Ge3Si6C in Imm2, neutral carbon on the germanium site (C_Ge) (site 2 of 3), periodic cell with 50 atoms / r²SCAN+D3(BJ)-ATM (remark: doubtful: the average over energy may be far from the value at the Fermi level itself, and can even change the other way) / DOS near E_F (about ±0.4 eV): 0.046 states/eV per atom
Sn7ZnO8 in Amm2, neutral tin vacancy defect (Vac_Sn) (site 5 of 5), 32 atoms per supercell, pure elements as reference / LDA (remark: doubtful: it includes the strain energy of another functional's geometry) / ΔE_f: 2.99 eV
Ta4W5Mo in P4/mmm, (110) surface, 6.8 Å film / PBEsol / specific surface energy: 3.34 J/m2
Ca4Mg in P-421c, (110) surface plane, 14.9 Å slab / MEAM (force field) / specific surface energy: 0.37 J/m2
InFeB2O6 in R-3, zinc replacing indium (Zn_In), 1 in every 4 substituted / r2SCAN (remark: not the ground state) / net spin magnetic moment per cell: 19 μ_B / highest spin magnetic moment among all atomic sites: 4.106 μ_B
SrCaS2O8 in P-3m1, nitrogen replacing oxygen (N_O) (1-fold site), 1 in every 24 substituted / MS1 / net spin magnetic moment per cell: 1 μ_B / highest spin magnetic moment among all atomic sites: 0.541 μ_B
SnTaVS6 in Cm, atomically thin sheet, 2 layers thick / r²SCAN+D3(BJ) / mean nearest-neighbour distance: 2.430 Å / distance between the outermost atomic planes: 8.729 Å / mean spacing of neighbouring layers: 5.820 Å
Sr2Ni9Ga in Cmmm, cadmium replacing gallium (Cd_Ga), 1 in every 4 substituted / PBEsol / DOS near E_F (about ±0.4 eV): 1.339 states/eV per atom / degree of spin polarisation around E_F: -24.40 % / net spin magnetic moment per cell: 7.578 μ_B / highest spin magnetic moment among all atomic sites: 0.383 μ_B